Computed values

At the DD-r2SCAN level, Cu on the Ti site in rutile titanium(IV) oxide (μ_tot(q = +1) = 4 μB, μ_tot(q = 0) = 3 μB) (remark: the same atoms are lower as another defect; depends on the cell's size; from an extrapolated curve; such values missed their lab check) shows a ΔE_rel at q = +1, initial geometry q = 0 of 1.12 eV and a mean number of phonons emitted (Huang–Rhys factor) on relaxing in charge state +1 from the charge 0 geometry of 33. At the r2SCAN level, Pd on the Ga site in ZB gallium monoarsenide (μ_tot(q = 0) = 3 μB, μ_tot(q = -1) = 2 μB) (remark: the spin is unsure; such values missed their lab check) shows a ΔE_rel at q = 0, initial geometry q = -1 of 0.12 eV, a mean number of phonons emitted (Huang–Rhys factor) on relaxing in charge state 0 from the charge -1 geometry of 9.6, an energy of the effective phonon mode at charge 0, 1D configuration coordinate for the 0/-1 transition of 12 meV, a ΔE_rel at q = -1, initial geometry q = 0 of 0.13 eV, a mean number of phonons emitted (Huang–Rhys factor) on relaxing in charge state -1 from the charge 0 geometry of 9.7 and an energy of the effective phonon mode at charge -1, 1D configuration coordinate for the 0/-1 transition of 12 meV. According to HSE06, La on Al's site next to a vacancy of O in alpha-Al2O3 (space group R-3c) (net spin 1 μB at charge +3 and 0 μB at charge +2) (remark: from an extrapolated curve; such values missed their lab check) has a ΔE_rel at q = +3, initial geometry q = +2 of 1.27 eV and a mean number of phonons emitted (Huang–Rhys factor) on relaxing in charge state +3 from the charge +2 geometry of 19. At the HSE06 level, K on Al's site in wurtzite AlN (space group P63mc) (net spin 0 μB at charge +2 and 1 μB at charge +1) (remark: the spin is unsure; may be a broken-symmetry spin state; such values missed their lab check) shows a ΔE_rel at q = +2, initial geometry q = +1 of 0.76 eV, a mean number of phonons emitted (Huang–Rhys factor) on relaxing in charge state +2 from the charge +1 geometry of 12, an energy of the effective phonon mode at charge +2, 1D configuration coordinate for the +2/+1 transition of 56 meV, a ΔE_rel at q = +1, initial geometry q = +2 of 0.71 eV, a mean number of phonons emitted (Huang–Rhys factor) on relaxing in charge state +1 from the charge +2 geometry of 10 and an energy of the effective phonon mode at charge +1, 1D configuration coordinate for the +2/+1 transition of 60 meV. At the r2SCAN level, P on the Ga site in zinc-blende gallium monophosphide (μ_tot(q = +1) = 1 μB, μ_tot(q = 0) = 0 μB) (remark: from an extrapolated curve; such values missed their lab check) shows a ΔE_rel at q = +1, initial geometry q = 0 of 1.30 eV. According to DD-r2SCAN, F on the C site in 3C-carborundum (space group F-43m, cubic) (μ_tot(q = +3) = 0 μB, μ_tot(q = +2) = 1 μB) (remark: such values missed their lab check) has a ΔE_rel at q = +3, initial geometry q = +2 of 0.21 eV, a mean number of phonons emitted (Huang–Rhys factor) on relaxing in charge state +3 from the charge +2 geometry of 3.0, an energy of the effective phonon mode at charge +3, 1D configuration coordinate for the +3/+2 transition of 56 meV, a ΔE_rel at q = +2, initial geometry q = +3 of 0.18 eV, a mean number of phonons emitted (Huang–Rhys factor) on relaxing in charge state +2 from the charge +3 geometry of 2.6 and an energy of the effective phonon mode at charge +2, 1D configuration coordinate for the +3/+2 transition of 50 meV. According to HISS, a vacancy of N in BN (space group F-43m) (net spin 0 μB at charge +3 and 1 μB at charge +2) (remark: such values missed their lab check) has a ΔE_rel at q = +3, initial geometry q = +2 of 1.02 eV, a mean number of phonons emitted (Huang–Rhys factor) on relaxing in charge state +3 from the charge +2 geometry of 10, an energy of the effective phonon mode at charge +3, 1D configuration coordinate for the +3/+2 transition of 96 meV, a ΔE_rel at q = +2, initial geometry q = +3 of 0.95 eV, a mean number of phonons emitted (Huang–Rhys factor) on relaxing in charge state +2 from the charge +3 geometry of 9.4 and an energy of the effective phonon mode at charge +2, 1D configuration coordinate for the +3/+2 transition of 95 meV. At the DD-r2SCAN level, a B–Si defect pair (B_{Si}–Si_{i}) in diamond cubic elemental silicon (μ_tot(q = 0) = 1 μB, μ_tot(q = -1) = 0 μB) (remark: one charge is never the lowest (negative U); such values missed their lab check) shows a ΔE_rel at q = 0, initial geometry q = -1 of 0.25 eV, a mean number of phonons emitted (Huang–Rhys factor) on relaxing in charge state 0 from the charge -1 geometry of 11, an energy of the effective phonon mode at charge 0, 1D configuration coordinate for the 0/-1 transition of 22 meV, a ΔE_rel at q = -1, initial geometry q = 0 of 0.22 eV, a mean number of phonons emitted (Huang–Rhys factor) on relaxing in charge state -1 from the charge 0 geometry of 10 and an energy of the effective phonon mode at charge -1, 1D configuration coordinate for the 0/-1 transition of 21 meV. At the r2SCAN level, a W–vacancy defect pair (W_{In}–V_{Zn}) in InGaZnO4 (indium gallium zinc oxide) (space group P2/m, monoclinic) (cation-ordered structure, In site coordinated by 6 O, average distance 2.19 Å, total magnetic moment 0 μB for q = +1 and 1 μB for q = 0) (remark: one charge would lose its carrier to a band; such values missed their lab check) shows a ΔE_rel at q = +1, initial geometry q = 0 of 0.79 eV, a mean number of phonons emitted (Huang–Rhys factor) on relaxing in charge state +1 from the charge 0 geometry of 18, an energy of the effective phonon mode at charge +1, 1D configuration coordinate for the +1/0 transition of 38 meV, an energy of the effective phonon mode at charge 0, 1D configuration coordinate for the +1/0 transition of 37 meV and a PL band width W(0 K) for hole capture by the 0 state of 0.45 eV. According to r2SCAN, Tc on Sn's site in rutile SnO2 (space group P42/mnm) (net spin 1 μB at charge +2 and 2 μB at charge +1) (remark: such values missed their lab check) has a ΔE_rel at q = +2, initial geometry q = +1 of 0.65 eV, a mean number of phonons emitted (Huang–Rhys factor) on relaxing in charge state +2 from the charge +1 geometry of 12, an energy of the effective phonon mode at charge +2, 1D configuration coordinate for the +2/+1 transition of 46 meV, a ΔE_rel at q = +1, initial geometry q = +2 of 0.67 eV, a mean number of phonons emitted (Huang–Rhys factor) on relaxing in charge state +1 from the charge +2 geometry of 12 and an energy of the effective phonon mode at charge +1, 1D configuration coordinate for the +2/+1 transition of 47 meV. At the r2SCAN level, a P–vacancy defect pair (P_{Ge}–V_{Ge}) in zinc-blende Si0.5Ge0.5 (ordered compound, not a random alloy, M_tot(q = 0) = 1 μB, M_tot(q = -1) = 0 μB) (remark: the same atoms are lower as another defect; it has rearranged away from the named sites; a lower electronic state was found; from an extrapolated curve; such values missed their lab check) shows a ΔE_rel at q = 0, initial geometry q = -1 of 0.22 eV. According to HSE06, In on Hf's site in HfO2 (space group Pca21) (net spin 1 μB at charge 0 and 0 μB at charge -1) (remark: the same atoms are lower as another defect; from an extrapolated curve; such values missed their lab check) has a ΔE_rel at q = 0, initial geometry q = -1 of 0.97 eV and a mean number of phonons emitted (Huang–Rhys factor) on relaxing in charge state 0 from the charge -1 geometry of 31. At the HSE06 level, Ce on the Si site in beta-trisilicon tetranitride (remark: not checked against measurements) shows a reorganisation energy λ for hole capture by a centre of charge -1 of 1.80 eV, an Eem (radiative h⁺ capture, initial charge -1) of 1.31 eV and a PL band width W(300 K) for hole capture by the -1 state of 0.80 eV. At the HISS level, a Sn–H defect pair (Sn_{Si}–H_{i}) in alpha-quartz silicon(IV) oxide (space group P3221, trigonal) (μ_tot(q = 0) = 1 μB, μ_tot(q = -1) = 0 μB) (remark: it has rearranged away from the named sites; such values missed their lab check) shows a ΔE_rel at q = 0, initial geometry q = -1 of 1.53 eV, a mean number of phonons emitted (Huang–Rhys factor) on relaxing in charge state 0 from the charge -1 geometry of 45, an energy of the effective phonon mode at charge 0, 1D configuration coordinate for the 0/-1 transition of 29 meV, a ΔE_rel at q = -1, initial geometry q = 0 of 1.96 eV, a mean number of phonons emitted (Huang–Rhys factor) on relaxing in charge state -1 from the charge 0 geometry of 58 and an energy of the effective phonon mode at charge -1, 1D configuration coordinate for the 0/-1 transition of 30 meV. At the DD-r2SCAN level, Mg on the Cu site in Cu2O (red copper oxide) (space group Pn-3m, cubic) (overall spin moment 1 μB when the defect charge is 0, 0 μB when it is -1, metastable arrangement when it is -1) (remark: it has rearranged away from the named sites; such values missed their lab check) shows a ΔE_rel at q = 0, initial geometry q = -1 of 0.07 eV, a mean number of phonons emitted (Huang–Rhys factor) on relaxing in charge state 0 from the charge -1 geometry of 4.2, an energy of the effective phonon mode at charge 0, 1D configuration coordinate for the 0/-1 transition of 10 meV, a ΔE_rel at q = -1, initial geometry q = 0 of 0.06 eV, a mean number of phonons emitted (Huang–Rhys factor) on relaxing in charge state -1 from the charge 0 geometry of 3.3 and an energy of the effective phonon mode at charge -1, 1D configuration coordinate for the 0/-1 transition of 8 meV. According to HISS, a vacancy of O in rutile GeO2 (space group P42/mnm) (net spin 0 μB at charge +2 and 1 μB at charge +1) (remark: one charge is never the lowest (negative U); from an extrapolated curve; such values missed their lab check) has a ΔE_rel at q = +1, initial geometry q = +2 of 1.39 eV and a mean number of phonons emitted (Huang–Rhys factor) on relaxing in charge state +1 from the charge +2 geometry of 27. According to DD-r2SCAN, a Mg–H defect pair (Mg_{Hf}–H_{i}) in ordered Hf0.5Zr0.5O2 (space group Pc, monoclinic) (overall spin moment 1 μB when the defect charge is 0, 0 μB when it is -1, metastable arrangement when it is -1) (remark: one charge is never the lowest (negative U); from an extrapolated curve; such values missed their lab check) has a ΔE_rel at q = 0, initial geometry q = -1 of 1.36 eV and a mean number of phonons emitted (Huang–Rhys factor) on relaxing in charge state 0 from the charge -1 geometry of 36. According to r2SCAN, Mn on the Hf site in zircon-type hafnium(IV) silicate (μ_tot(q = +2) = 5 μB, μ_tot(q = +1) = 4 μB) (remark: the spin is unsure; one charge would lose its carrier to a band; from an extrapolated curve; such values missed their lab check) has a ΔE_rel at q = +2, initial geometry q = +1 of 0.85 eV. According to DD-r2SCAN, a Si–vacancy defect pair (Si_{C}–V_{C}) in cubic diamond (carbon) (μ_tot(q = 0) = 2 μB, μ_tot(q = -1) = 1 μB) (remark: such values missed their lab check) has a ΔE_rel at q = 0, initial geometry q = -1 of 0.11 eV, a mean number of phonons emitted (Huang–Rhys factor) on relaxing in charge state 0 from the charge -1 geometry of 2.5, an energy of the effective phonon mode at charge 0, 1D configuration coordinate for the 0/-1 transition of 43 meV, a ΔE_rel at q = -1, initial geometry q = 0 of 0.22 eV, a mean number of phonons emitted (Huang–Rhys factor) on relaxing in charge state -1 from the charge 0 geometry of 3.9 and an energy of the effective phonon mode at charge -1, 1D configuration coordinate for the 0/-1 transition of 56 meV. At the r2SCAN level, Se on the O site in β-gallium sesquioxide (O sublattice position coordinated by 4 Ga atoms, mean separation 2.01 Å, total spin magnetization 0 μB (charge state +6), 1 μB (charge state +5)) (remark: it has rearranged away from the named sites; one charge is never the lowest (negative U); an unsure charge correction; from an extrapolated curve; such values missed their lab check) shows a ΔE_rel at q = +5, initial geometry q = +6 of 1.94 eV and a mean number of phonons emitted (Huang–Rhys factor) on relaxing in charge state +5 from the charge +6 geometry of 57. At the HISS level, Ir on Zr's site in monoclinic ZrO2 (space group P21/c) (net spin 2 μB at charge +1 and 1 μB at charge 0) (remark: the spin is unsure; such values missed their lab check) shows a ΔE_rel at q = +1, initial geometry q = 0 of 0.92 eV, a mean number of phonons emitted (Huang–Rhys factor) on relaxing in charge state +1 from the charge 0 geometry of 17, an energy of the effective phonon mode at charge +1, 1D configuration coordinate for the +1/0 transition of 48 meV, a ΔE_rel at q = 0, initial geometry q = +1 of 0.95 eV, a mean number of phonons emitted (Huang–Rhys factor) on relaxing in charge state 0 from the charge +1 geometry of 18 and an energy of the effective phonon mode at charge 0, 1D configuration coordinate for the +1/0 transition of 47 meV. At the DD-r2SCAN level, a Fe–Ge defect pair (Fe_{Ga}–Ge_{Ga}) in wurtzite gallium mononitride (μ_tot(q = +1) = 5 μB, μ_tot(q = 0) = 4 μB) (remark: such values missed their lab check) shows a ΔE_rel at q = +1, initial geometry q = 0 of 0.57 eV, a mean number of phonons emitted (Huang–Rhys factor) on relaxing in charge state +1 from the charge 0 geometry of 8.1, an energy of the effective phonon mode at charge +1, 1D configuration coordinate for the +1/0 transition of 65 meV, a ΔE_rel at q = 0, initial geometry q = +1 of 0.55 eV, a mean number of phonons emitted (Huang–Rhys factor) on relaxing in charge state 0 from the charge +1 geometry of 8.2 and an energy of the effective phonon mode at charge 0, 1D configuration coordinate for the +1/0 transition of 61 meV. According to r2SCAN, a vacancy of O in wurtzite BeO (space group P63mc) (net spin 1 μB at charge -1 and 0 μB at charge -2) (remark: one charge is never the lowest (negative U); such values missed their lab check) has a ΔE_rel at q = -1, initial geometry q = -2 of 1.88 eV, a mean number of phonons emitted (Huang–Rhys factor) on relaxing in charge state -1 from the charge -2 geometry of 29, an energy of the effective phonon mode at charge -1, 1D configuration coordinate for the -1/-2 transition of 57 meV, a ΔE_rel at q = -2, initial geometry q = -1 of 1.99 eV, a mean number of phonons emitted (Huang–Rhys factor) on relaxing in charge state -2 from the charge -1 geometry of 31 and an energy of the effective phonon mode at charge -2, 1D configuration coordinate for the -1/-2 transition of 57 meV. According to HISS, N on the O site in cubic yttrium sesquioxide (overall spin moment 1 μB when the defect charge is +4, 2 μB when it is +3, metastable arrangement when it is +3) (remark: it has rearranged away from the named sites; one charge is never the lowest (negative U); a lower electronic state was found; such values missed their lab check) has a ΔE_rel at q = +4, initial geometry q = +3 of 1.12 eV, a mean number of phonons emitted (Huang–Rhys factor) on relaxing in charge state +4 from the charge +3 geometry of 32, an energy of the effective phonon mode at charge +4, 1D configuration coordinate for the +4/+3 transition of 29 meV, a ΔE_rel at q = +3, initial geometry q = +4 of 1.14 eV, a mean number of phonons emitted (Huang–Rhys factor) on relaxing in charge state +3 from the charge +4 geometry of 32 and an energy of the effective phonon mode at charge +3, 1D configuration coordinate for the +4/+3 transition of 31 meV.